According to ωB97M-V/SMD//B3LYP-D4, the aqueous cleavage of the In-O bond of In(OH)2(H2O)-OSn(OH)3 (a cluster model of an oxide of In, Ga, Zn or Sn, such as IGZO or ITO) by H3PO4 (3 further explicit waters, etchant at 1 mol/L, a path on which the metal first binds the new group) (remark: this method missed its lab check; includes the metal's uptake of water; the metal may hold too few waters; forms with a further bridge, which can be much lower, were left out) has an electronic energy of the entrance-channel complex relative to the separated-reactant asymptote of -202.5 kJ/mol and an E_el(TS1, In-O formation) − E_el(separated reactants) of -195.3 kJ/mol.
According to ωB97M-V/SMD//B3LYP-D4, the aqueous cleavage of the Si-N bond of Si(NHSiH3)2F-NHSiH3 (a cluster model of silicon nitride) by HF with H3PO4 (3 further explicit waters, etchant at 1 mol/L, its parts already together, associative path) (remark: this method missed its lab check; another of the molecules may react from a side branch more easily; rough, as its top isn't a saddle; ωB97M-V's Si-N barriers are far below those from measured etch rates) has a Gibbs free energy barrier at 25 °C (largest rise from the reactants or any preceding minimum) of 38.8 kJ/mol and a per-bond log10 TST rate (rate in s⁻¹) for 1 M preassociated etchant at T = 25 °C of 6.0.
At the GGA-PBEsol level, the band of the torsion of OH bonded to Hf (one mode per cell) at the reacting site after the step O-HfI3* + H2O → O-HfI2(OH)* + HI (earlier: HfI4 binds at O-H and loses I as HI) on alpha-cristobalite SiO2 (101) surface carrying 4.9 × 10¹⁴ single silanols/cm² (slab model with a cell area of 1.6 nm²) (remark: not checked against measurements; the product may have lower forms; less sure, as it couples to atoms that were held; rough, from few k-points) shows an in-plane infrared intensity I_x + I_y per cell of 45 km/mol.
At the r2SCAN+rVV10 with HSE06 band edges level, the point defect Cu_In in cubic indium phosphide [F-43m] (chemical potentials referenced to the elemental phases) (remark: not checked against measurements) shows a ΔH_f (E_F = E_VBM + E_g/2) of 1.97 eV and a lowest-formation-energy charge state at midgap of -1 e.
According to r2SCAN+rVV10, a RhAl(001)/PbZr0.5Ti0.5O3(001)/RhAl(001) capacitor (P4mm film, Rh-terminated electrodes) under short-circuit boundary conditions (17 cation planes thick, ending in PbO, ordered alloy, CsCl-type RhAl strained to fit the film, abrupt single-domain model, planes counted from the interface that the polarization points away from) (remark: not checked against measurements; the electrode is strained by up to 5.2%) has an average cation Bader charge in cation layer 13 of 1.40 e, an average cation Bader charge in cation layer 14 of 2.46 e, an average cation Bader charge in cation layer 15 of 1.40 e, an average cation Bader charge in cation layer 16 of 2.45 e and an average cation Bader charge in cation layer 17 of 0.97 e.
According to r2SCAN+rVV10, the etch step H2O2(g) → H2O (near the surface, with no covalent bond to it) + O (on the site's own Si and its neighbour Si), with the surface's Si-Si (the named bond) parted (the first reaction of H2O2 near the Si-Si chain bond of (*Si)(*SiH)2SiF) on slab of Si(110) whose top-layer atoms are each capped with one H (lateral cell size: 1.25 nm²) (remark: this method missed its lab check on barriers; another bond may react more easily) has a barrier height ΔE‡ above the adsorbed pre-reaction complex of 0.59 eV, a transition-state energy minus the sum of the isolated reactant energies of 0.28 eV, a reverse barrier height of 5.41 eV and an overall activation energy (maximum energy increase from any state to any subsequent state) of 0.59 eV.
At the r2SCAN on HSE06 geometries level, the point defect Sb_Hf in ordered Hf0.5Zr0.5O2 [Pc] (polar orthorhombic phase, Hf and Zr in alternate (001) planes, charge 0, spin 1/2, about C1 symmetry, nucleus: O with 1 Sb at 2.04 Å, 1 Hf at 2.13 Å and 1 Zr at 2.17 Å, 2.04 Å from the atom with the most spin) (remark: this charge is never the stable one; in a test radical the isotropic part was over 25% off the all-electron value) shows a ¹⁷O A_iso of -89.1 MHz and an axial component of the ¹⁷O hyperfine tensor, (A∥ − A_iso)/2 of -21.0 MHz.
According to r²SCAN, hydrogen interstitial defect in amorphous In-Mg-Zn oxide of metal composition In:Mg:Zn = 3:1:2 (charge -1, with H bonded to In at 1.77 Å, Zn at 2.05 Å, In at 2.38 Å, and 2.36 Å from the nearest O) (remark: a learned potential made the glass; this method's wavenumbers just missed their lab check) has a highest harmonic wavenumber of H of 1644 1/cm and a net Bader charge of H of -0.44 e.
At the HSE06 (partly with r2SCAN force constants) + T-matrix and Boltzmann transport level, Ag on Si's site in 4H-SiC [P63mc] (4H polytype, hexagonal (h) Si site, charge -1, 2 unpaired electrons, no free-carrier scattering, 1e20 defects/cm³, averaged over directions) (remark: the same calculation in r2SCAN missed its lab check on dopants that give free carriers; the defect's scattering is probably a little low; leaves out scattering by the defect's spin or reorientation; may not be converged in the phonon mesh; rough, as its electronic state depends on the k-points; the force constants are rough) shows a phonon heat conductivity at a temperature of 200 K of 171 W m⁻¹ K⁻¹, a phonon heat conductivity at a temperature of 400 K of 95.2 W m⁻¹ K⁻¹ and a phonon heat conductivity at a temperature of 600 K of 71.3 W m⁻¹ K⁻¹.
According to LAK on r2SCAN geometries, MgZnO2 in space group Pmc2₁ doped to 1.3×10²¹ cm⁻³ with Ce on the Zn sublattice (6.25% of sites) (ordered alloy supercell, periodic charge-neutral doping, pristine r2SCAN lattice constants, SOC not included) (remark: the same calculation in HSE06 missed its lab check) has a BM shift (undoped host, RBA, same electron density n) of 1.094 eV, an electron effective mass from the plasma frequency (undoped host, rigid bands, same n) of 0.505 m0 and an unscreened plasma frequency ħω_p (rigid-band model of the undoped host, same electron density) of 1.90 eV.
At the LAK on r2SCAN geometries level, an O atom (bonded to 2 Ga and 1 Zn at 1.79 to 2.03 Å) in non-crystalline Ga-Zn oxide of metal composition Ga:Zn = 1:1 (defect-free quenched configuration #3) (remark: such values missed their lab check; a learned potential made the glass) shows a ¹⁷O NMR quadrupolar coupling parameter C_Q of -4.06 MHz.
According to PBEsol ΔSCF on r2SCAN+rVV10 geometries, an N atom (bonded to 2 C and Hf, and to Hf of the surface) of intact adsorbed HfCp(NMe2)3 on F-terminated m-HfO2(-111) (18.3 F nm⁻²) (adsorbate coverage of 0.76 per nm²) (remark: its lab check passed, but had no case like this; the surface is metastable, as it has a lower form; a bond of the surface opens) has a N 1s BE (vs. E_vac of the adsorbate-free surface, one-point calibration to experiment) of 405.82 eV.
According to HSE06 ΔSCF on r2SCAN+rVV10 geometries, a surface O atom (bonded to 2 H and Al; donating 2 H bonds to O; level with the adsorbate-free surface's top heavy atom; one of 2 alike) beside reacted SiH2Cl2 (split into ClH2Si (on O) and Cl (with no bond to the surface)) on AlN(0001) slab with a mixed top termination of 75% Al–OH and 25% Al–H2O (adsorbate coverage of 1.00 per nm²) (remark: its lab check passed, but had no case like this; the slab has an unscreened polarization field; the surface is metastable, as it has a lower form; the slab's own field lowers the top's lines by roughly 0.55 eV against the substrate's; other products may be lower) has an O 1s BE (vs. E_vac of the adsorbate-free surface, one-point calibration to experiment) of 538.11 eV.
At the HSE06 on r2SCAN geometries level, an In atom (bonded to 5 O; 2.68 Å from the defect) at an O vacancy holding one H (charge +1; as H on metal; the missing O was bonded to 3 In and 1 Zn; nearest metals In at 2.0 Å, Zn at 2.2 Å, In at 2.2 Å, In at 2.7 Å and Zn at 3.3 Å) in non-crystalline In-Zn oxide of metal composition In:Zn = 2:1 (remark: such values missed their lab check, which had only other elements; a learned potential made the glass) shows a C_Q(¹¹⁵In) of 142 MHz.
According to LAK on r2SCAN geometries, an H atom (neighbours Ga at 1.63 Å (which has 2 O), Zn at 2.20 Å (4 O); nearest O at 2.55 and 2.65 Å) at an O vacancy with one H 2.9 Å away (charge -1; as H on metal; the missing O was bonded to 3 Ga; the metals nearest to the vacant site are Ga at 1.5 Å, Ga at 1.6 Å, Ga at 2.1 Å, Ga at 3.1 Å and Ga at 3.5 Å) in non-crystalline Ga-Zn oxide of metal composition Ga:Zn = 5:1 (remark: such values missed their lab check, which had only other elements; a learned potential made the glass; metals trap two of the electrons) has a C_Q(²H) of 0.063 MHz and a η_Q of 0.06.
According to HSE06 ΔSCF on r2SCAN geometries, an O atom (of a hydroxyl; neighbours In at 2.12 Å (which has 5 O), Zn at 2.17 Å (4 O), In at 2.35 Å (6 O); H at 0.987 Å; 0.99 Å from the defect) at interstitial H (charge -1; as a hydroxyl; nearest metals In at 2.3 Å, Zn at 2.4 Å, In at 2.5 Å, In at 2.7 Å and In at 2.9 Å) in In-Ga-Zn oxide (amorphous, 10:1:1 metal atomic ratio) (remark: a learned potential made the glass; it may ionize in a larger cell; metals trap two of the electrons, and in HSE06 such forms are almost never as stable as charge +1; includes a lasting rearrangement of the glass; without the cell's charged background, about 0.2 eV higher per unit of positive charge) has a core-electron binding energy shift ΔCEBE of O 1s from the O mean in the defect-free film of 1.41 eV.